DFT results

According to r²SCANh, Y4Bi4AuRhSn6O28 (P2) has a calculated band gap of 1.44 eV. At the r²SCAN level, BaMn2Co4As4 (I4/mmm) shows a surface energy of the lowest termination of the easiest face of 0.75 J/m² and a work function of the lowest termination of the easiest face of 1.78 eV. At the r²SCAN level, CuPtO2 (Pmmm) shows a calculated band gap of 0.00 eV. At the r²SCAN level, ScTiSb (P4/nmm) shows a volume of 21.0 Å³/atom. According to HSE, SrAu2O4 (I41/a) has a calculated least direct gap of 3.27 eV and a calculated band gap with spin-orbit coupling of 3.13 eV. According to r²SCAN, MnRhPdGa (P21/m) has a formation energy of -0.65 eV/atom. At the r²SCAN+rVV10 level, BaMn(BO3)2 (R-3) shows a formation energy of -2.66 eV/atom. According to r²SCAN+rVV10, Sc3Ge2Te (Pmmn) has a mean surface energy of the equilibrium shape of 0.56 J/m², a share of the equilibrium shape on its main form of face of 59 %, a flatness of the equilibrium shape of 3.27, an elongation of the equilibrium shape of 1.04, a sphericity of the equilibrium shape of 0.71 and a formation energy of a 5 nm particle of -0.938 eV per atom.